First-principles data

HSE06 on r2SCAN geometries gives In_Zn-doped MgZnO₂ (Pmc21) at 12.5% site fraction, 2.6×10²¹ In/cm³ (chemically ordered alloy, periodic neutral impurities, r2SCAN lattice of the undoped host, spin-orbit coupling neglected) (remark: this method missed its lab check; the Fermi level is uncertain) a Fermi level position above the VBM of 4.800 eV and an energy upshift ΔE of the fundamental absorption edge of 0.984 eV. r2SCAN with half a core hole gives an O atom (neighbours Zn at 1.91 Å (which has 4 O), Zn at 1.94 Å (4 O), Zn at 1.97 Å (4 O), Zn at 2.01 Å (4 O)) in amorphous In-Zn oxide (In:Zn = 1:2) (defect-free, quenched sample 2, 1 eV broadening, energy scale calibrated to ZnO's measured peak) (remark: such values missed their lab check; a learned potential made the glass) an oxygen K-edge photoabsorption onset (defined by σ reaching 0.25 Mb) of 532.62 eV, a center of gravity of the O K-edge absorption from 528 to 548 eV of 539.13 eV, a 1st peak energy in O K-XANES (of 3 peaks) of 535.3 eV, a position of the 2nd of 3 oxygen K-edge absorption peaks of 537.1 eV and an energy of the 3rd of 3 peaks in the O K-edge XAS spectrum of 544.4 eV. DD-r2SCAN predicts that a defect pair of a C substitutional on O and the Li interstitial in quartz (SiO₂) (P3₂21) (total magnetization (μB): 2 for q = +1, 1 for q = 0, metastable minimum for q = +1) (remark: the pair isn't bound at some charges) has a charge-state transition level (0/+) referenced to the VBM of 3.60 eV and a charge-state transition level (0/+) under the CBM of 6.98 eV. r2SCAN-D4/SMD//B3LYP-D4 with no outer waters predicts that the formation of [Cd(H₂PO₄)₂(H₂O)₄] from [Cd(H₂PO₄)(H₂O)₅]⁺ and H₂PO₄⁻ in aqueous solution with loss of H₂O (ligand, in any protonation state: phosphate) (remark: the same calculation in ωB97M-V/SMD missed its lab check; the method's mean absolute error on like measurements is 10.1 log units) has a log10 of the complex formation constant at 25 °C of 8.2. r2SCAN predicts that In migration by the vacancy mechanism in TaSi2 (P6222) (on Si's site, paired with a vacancy of Si) (remark: not checked against measurements) has a solute–vacancy binding energy (positive = attractive) of 0.24 eV. HSE06 on r2SCAN+rVV10 geometries predicts that polar orthorhombic (Pca21) ZrO2 ((101) film at -3% biaxial strain, uniform polarization reversal with the polar and spacer layers swapping roles) has a theoretical energy band gap (at the transition state) of 5.8 eV. LAK with a full core hole on r2SCAN geometries predicts that an O atom (neighbours Zn at 1.89 Å (which has 3 O), Zn at 2.07 Å (4 O), In at 2.17 Å (6 O), In at 2.26 Å (5 O); 2.56 Å from the defect) at an O vacancy (charge +2; the missing O was bonded to 1 In and 3 Zn; nearest metals Zn at 2.2 Å, Zn at 2.2 Å, In at 2.6 Å, Zn at 2.6 Å and Zn at 3.5 Å) in amorphous In-Zn-O with In:Zn = 1:3 (1 eV broadening, energies calibrated against the measured ZnO peak) (remark: not checked against measurements; a learned potential made the glass) has an O K-edge absorption cross section at the 1st of 3 peaks of 0.99 Mb, an O K-edge absorption cross section at the 2nd of 3 peaks of 0.74 Mb and an O K-edge absorption cross section at the 3rd of 3 peaks of 0.44 Mb. r2SCAN gives an O atom (bonded to 2 In and 2 Zn; 2.95 Å from the defect) at interstitial H (charge -1; as H on metal; nearest metals Zn at 1.6 Å, Zn at 2.4 Å, In at 2.7 Å, In at 3.3 Å and In at 3.4 Å) in amorphous In-Zn oxide (In:Zn = 2:1) (remark: not checked against measurements; a learned potential made the glass; usually not the lowest form at this charge; without the cell's charged background, about 0.2 eV higher per unit of positive charge; with the core hole its sign may differ) an initial-state O 1s core-level shift (CLS) from the mean O binding energy in the defect-free film of 0.10 eV and an initial-state O 1s core-level shift (CLS) from the same atom's binding energy in the pristine structure of -0.11 eV. DD-r2SCAN gives N on O's site in anatase TiO2 (I41/amd) (net spin 0 μB at charge +7 and 1 μB at charge +6) (remark: it has rearranged away from the named sites; the same atoms are lower as another defect; one charge is never the lowest (negative U); an unsure charge correction) a configuration coordinate displacement ΔQ for the +7/+6 transition of 4.48 amu^½ Å and a largest shift in atomic position between the relaxed +7 and +6 charge states of 0.63 Å. ωB97M-V//r2SCAN+rVV10 gives adsorption of Si₂H₆ on bare hexagonal La₂O₃(0001) (adsorbed without dissociation, 0.83/nm²) (remark: not checked against measurements; at best metastable, as a reacted form is lower in r2SCAN+rVV10) an E_ad (negative values indicate attraction to the surface) of -0.68 eV. r2SCAN+rVV10 on r2SCAN geometries predicts that one impact of a neutral 75 eV Ar atom on F-passivated 2×1 Si(100) surface with each dimer atom capped by a single F (normal incidence, aimed at a point 0.1 Å from the middle of the widest gap between the top atoms, trajectory passing 1.89 Å from a Si atom 1.2 Å below the top and 0.15 Å from a Si atom 2.5 Å below the top, slab at 0 K, at peak force on the projectile) (remark: not checked against measurements; one trajectory, not a mean) has an E_pot relative to the resting slab plus the isolated projectile of 34.93 eV. optB88-vdW on rev-vdW-DF2 geometries predicts that an ordered monolayer of the thiol C11H24S (R-SH → RS* + ½ H2, R = undecyl) on (111) face of bare nickel (areal density 4.81 nm⁻², 1-molecule supercell) (remark: not checked against measurements) has a grafting energy per molecule from the vapour onto the ungrafted surface (favourable when negative) of -2.84 eV.